First-principles data

compound & symmetry & system & theory & remark & result \\
\hline
Fe3Ni8 & C2/m & (001) surface, 8.6 Å film & PBEsol+DMFT & - & largest lasting magnetic moment of any d shell in the paramagnetic regime 2.704 μB; max. instantaneous d moment 2.857 μB \\
MoP2 (molybdenum diphosphide) & Cmc2_1 & (100) surface, d_slab = 4.7 Å & LDA & doubtful: it includes the strain energy of another functional's geometry & surface energy per unit area 2.68 J/m² \\
Al5Cu3Ni2 & Cm & - & PBEsol & - & calculated band-gap energy 0.00 eV \\
Ca5Zn2Sb & Fmmm & - & HSE06 & - & electronic density of states near the Fermi level (within about 0.4 eV) 0.719 states/eV per atom \\
MoN2Nb & P-31m & - & r²SCAN & - & electronic density of states near the Fermi level (within about 0.4 eV) 0.422 states/eV per atom \\
NiPd2Sc4Zn & R-3m & neutral antisite scandium on the zinc sublattice, supercell of 32 atoms & HSE06 & - & electronic density of states near the Fermi level (within about 0.4 eV) 0.590 states/eV per atom \\
PbO2 & Pnma & (100) surface, 12.2 Å film & WC & doubtful & work function 7.01 eV \\
B6Ce5Fe2 & R-3m & neutral nitrogen at an interstitial site, supercell of 52 atoms & r²SCAN & - & maximum displacement of a host atom from its unrelaxed position 0.225 Å \\
Al2Ga2La & I4/mmm & barium substituting for lanthanum, substitution level 1/9 & r2SCAN+SOC & - & substitution energy 0.83 eV \\
Ti2WSi2 & P4/mbm & - & PET-OMAD-S (machine-learned potential) & - & enthalpy of formation -0.75 eV/atom \\
GaIr4Sc5 & P4/mmm & neutral antisite gallium on the iridium sublattice (site 1 of 2), pure-element reservoirs, 40-atom supercell & SOGGA11 & doubtful: it includes the strain energy of another functional's geometry & E_f 1.00 eV \\
Rh2Zn & I4/mmm & - & PET-OMAD-S (machine-learned potential) & - & C44 119.9 GPa; Poisson's ratio (Hill) 0.277; polycrystalline longitudinal elastic wave velocity vl 5.573 km s⁻¹; polycrystalline transverse sound velocity 3.096 km s⁻¹; Debye temperature from elastic constants 432.8 K \\
K2Mn3S4 & P2/c & neutral potassium vacancy defect (site 2 of 2), supercell of 36 atoms & LDA & not the ground state & calculated energy separation between the highest filled and lowest empty states 0.000 eV \\
SrBeAsH & P3m1 & - & r2SCAN+D3(BJ) & - & electron effective mass 0.57 m0 \\
2H-tungsten disulphide & - & lutetium substituting for tungsten, substitution level 1/8 & r2SCAN+D3(BJ) & - & substitution energy 0.71 eV \\
MnNi3Te3Se & R3m & - & PBEsol+DMFT & - & largest lasting magnetic moment of any d shell in the paramagnetic regime 0.687 μB; max. instantaneous d moment 2.282 μB; m*/m_band 1.380 \\
F6FeMgSn & C2 & (100) surface, d_slab = 7.9 Å & HSE12s & - & net magnetic moment μ 0.44 Bohr magnetons per atom \\
Cd3Zr & Pm-3m & neutral antisite cadmium on the zirconium sublattice, 32-site supercell, μ_Cd at the Cd-rich limit & r2SCAN+D3(BJ)-ATM & - & E_f 0.40 eV \\
MoMnIrSi & F-43m & (110) surface, 4.2 Å film & PBEsol+DMFT & - & largest lasting magnetic moment of any d shell in the paramagnetic regime 3.542 μB; max. instantaneous d moment 3.713 μB \\
C3Ge7Sn2 & Cm & neutral germanium vacancy defect (site 1 of 7), pure-element reservoirs, 48-atom supercell & HSE06 & doubtful: it includes the strain energy of another functional's geometry & E_f 2.34 eV \\
Pb7S4Se3 & C2/m & phosphorus substituting for selenium (site 2 of 2), substitution level 1/9 & HSE06 & - & calculated energy separation between the highest filled and lowest empty states 0.000 eV \\
CuZrF6 (copper(II) hexafluorozirconate) & C2/m & (001) surface, d_slab = 4.1 Å & r2SCAN+D3(BJ)-ATM & - & valence band maximum below the vacuum level 9.69 eV \\
NiSO4 (nickel sulphate) & Cmcm & neutral oxygen self-interstitial, pure-element reservoirs, 48-atom supercell & HSE06 & not the ground state & E_f 2.56 eV \\
AlNiP & F-43m & (110) surface, d_slab = 11.5 Å & LDA & - & work function 4.56 eV \\